First-principles data

[DFT (PBE)] As1 Ga2 N1 (space group P-4m2, no. 115): energy of mixing from GaN and GaAs in the F-43m structure = 318 meV/atom